Simulation summary

compound, system, method, remark, result
a-W₆₅O₃₅, "melt-quenched, static structure", LDA + Kubo-Greenwood on PBEsol geometries, "the same calculation in r2SCAN missed its lab check on glasses; its elements have begun to separate, so it may depend on the cell's size; not fully relaxed; a learned potential made the glass", ρ0 234 micro-ohm cm
reaction Sc(MeCp)3(g) + 3 Al(C2H5)3(g) → Al3Sc(s) + 3 cyclo[C(CH2)CHCHCHCH](g) + 9 C2H4(g) + 6 H2(g), -, optB88-vdW//rev-vdW-DF2, "this method missed its lab check, putting depositions too far uphill", ZPE-uncorrected reaction energy (electronic energies only) 13.62 eV; reaction free energy at 200 °C with each gas at 1 bar 3.10 eV; reaction free energy at 300 °C with each gas at 1 bar 1.27 eV; reaction free energy at 400 °C with each gas at 1 bar -0.54 eV
Al adatom on the Al/Cu-terminated (100) surface of C2/m CuAl, "ideal surface cut, minimum-energy termination, setting with β = 125°", PBEsol + transition-state theory with r2SCAN vibrations, the same calculation in r2SCAN missed its lab check on pure metals' adatoms; this ideal face wouldn't be stable in equilibrium, "lg D_defect (D in cm²/s, 300 °C, along [0-10]) -5.2; lg(δD) for surface mass transport parallel to [0-10], δD in cm³/s, T = 100 °C, stoichiometric crystal -18.6; lg(δD) for surface mass transport parallel to [0-10], δD in cm³/s, T = 300 °C, stoichiometric crystal -15.4; lg(δD) for surface mass transport parallel to [0-10], δD in cm³/s, T = 400 °C, stoichiometric crystal -14.6"
"TiN(111), with a full layer of O in the places of the next N, and H on one O in three, carrying the product of Mo(CO)6 → Mo(CO)5* + CO", "H2 adsorbed, 0.93 nm² surface unit cell", transition-state theory on optB88-vdW//r2SCAN+rVV10, not checked against measurements; the precursor's own reaction is doubtful, "Ea(molecular desorption, 250 °C) in the Arrhenius rate law 0.05 eV; log10 of the molecular desorption rate constant in s⁻¹ at 150 °C 12.6; log10 of the molecular desorption rate constant in s⁻¹ at 250 °C 12.7; log10 of the molecular desorption rate constant in s⁻¹ at 350 °C 12.8; log10 of the molecular desorption rate constant in s⁻¹ at 450 °C 12.8"
the gas-phase dissociative ionization e⁻ + EtCHO → CH3CH2CO⁺ + H + 2 e⁻, parent molecule: propanal, r2SCAN-D4//ωB97X-D3(BJ), -, thermodynamic threshold (T = 0 K) 10.48 eV
cyclo[C(CH3)CH2CH2CH2CH] adsorbed on Sc/Si-terminated ScSi(010) (axes c < a < b), -, rev-vdW-DF2, this method missed its lab check; the program warned about an electronic state, adsorption energy (negative values indicate binding) -0.87 eV; energy of formation from CH₄(g) and H₂(g) 4.38 eV
amorphous InGaZnO₄, "O atom (neighbours Zn at 1.92 Å (which has 4 O), In at 2.08 Å (5 O), In at 2.08 Å (5 O); 3.91 Å from the defect) at an O vacancy (charge 0; the missing O was bonded to 2 In and 2 Zn; nearest metals In at 1.4 Å, Zn at 1.8 Å, In at 2.4 Å, Zn at 2.8 Å and In at 3.8 Å)", r2SCAN with a full core hole, such values missed their lab check; a learned potential made the glass, oxygen K-edge absorption threshold shift ΔE relative to the same atom in the absence of the defect -0.67 eV; change in oxygen K-edge X-ray absorption centroid energy from that of the same atom without the defect -0.28 eV
B-doped polar orthorhombic Hf₀.₅Zr₀.₅O₂ (Pca2₁) with B on 6.25% of cation sites and charge-compensating vacancies on 1.56% of O sites, "zero stress, single Hf₁₅Zr₁₅B₂O₆₃ SQS, single domain, axis 1 ∥ long axis, axis 3 ∥ P (fluorite reference)", HSE06, not checked against measurements, stiffness coefficient C44 76 GPa; stiffness coefficient C55 28 GPa; stiffness coefficient C66 90 GPa
amorphous ternary oxide containing indium and zinc in a mole ratio of 1 to 3, "Zn atom (bonded to 5 O; 2.59 Å from the defect) at interstitial H (charge +1; as a hydroxyl; nearest metals Zn at 2.5 Å, In at 2.6 Å, Zn at 2.6 Å, Zn at 2.6 Å and Zn at 2.6 Å)", r2SCAN, such values missed their lab check; a learned potential made the glass, nuclear quadrupole coupling constant C_Q of ⁶⁷Zn 12.0 MHz; quadrupolar asymmetry 0.70
"Gd,Ga-codoped polar orthorhombic (Pca2_1) ZrO₂ with Gd on 6.25% and Ga on 6.25% of the cation sites and compensating vacancies on 3.12% of the O sites", "fully relaxed, one Zr₂₈Gd₂Ga₂O₆₂ SQS, uniform switching through the tetragonal P4_2/nmc structure", HSE06 on r2SCAN+rVV10 geometries, not checked against measurements; the reversed state isn't stable, Eb to reach the tetragonal phase 0.1 meV per formula unit
the reaction CCHCHCHC* → CCHCHCC* + H* on Al/Rh-terminated RhAl(110), -, harmonic transition-state theory on rev-vdW-DF2, this method missed its lab check on barriers, base-10 logarithm of the forward reaction rate constant in s⁻¹ at 200 °C -4.4; base-10 logarithm of the forward reaction rate constant in s⁻¹ at 300 °C -1.4; base-10 logarithm of the forward reaction rate constant in s⁻¹ at 400 °C 0.8; log10 of the reverse reaction rate per site in s⁻¹ at unit coverages and 300 °C 1.8
Al₂O₃ on InGaZnO₄ (both amorphous), "O atom (bonded to 1 Ga at 1.92 Å, 2 Zn at 1.99 to 2.17 Å and 1 In at 2.29 Å; 2.4 Å from the defect's centre; 5.0 Å into the amorphous InGaZnO4 from the interface) at an O vacancy (charge +2; 6.4 Å into the amorphous InGaZnO4 from the interface) in a stack", r2SCAN ΔSCF on HSE06 geometries, atoms' shifts narrowly missed their lab check; one small model of the interface; includes a wider rearrangement of the stack; atoms move off their sites; the defect has rebonded away from its first site, O 1s CLS vs. the same atom with the defect absent 1.16 eV
gas-phase dissociative ionization e⁻ + ZrCpCl → ZrCl + Cp⁺ + 2 e⁻, -, B2GP-PLYP-D3(BJ)//ωB97X-D3(BJ), not checked against measurements; a ground state's spin is unsure, thermodynamic threshold (T = 0 K) 13.40 eV
hafnium-doped R3m InGaZnO₄ with a dopant concentration of 1.4×10²¹ cm⁻³ (11.1% of the zinc sites), "host crystal with unmixed Ga and Zn layers at its undoped r2SCAN lattice constants, regularly spaced neutral dopants, without spin-orbit effects", r2SCAN, the same calculation in HSE06 missed its lab check, "rigid-band blue shift of the absorption edge of the undoped host at the same electron density 1.882 eV; optical effective mass of the undoped host in the rigid-band approximation at the same electron concentration 0.639 mₑ; unscreened ħω_p (undoped host, rigid bands, same electron concentration) 2.42 eV"
wurtzite GaN with Be on 6.25% of the cation sites and compensating vacancies on 2.08% of the N sites, "unstressed, disorder represented by a single Ga₄₅Be₃N₄₇ quasirandom cell", HSE06, not checked against measurements, electromechanical coupling coefficient k_t² 1.7 %
Sc-doped wurtzite GaN with Sc on 29.2% of cation sites, "unstressed, disorder represented by a single Ga₃₄Sc₁₄N₄₈ quasirandom cell", r2SCAN+rVV10, -, calculated density 5.243 g cm⁻³; effective polar phonon frequency normal to the c axis 542 cm-1; effective polar phonon frequency (∥ c) 478 cm-1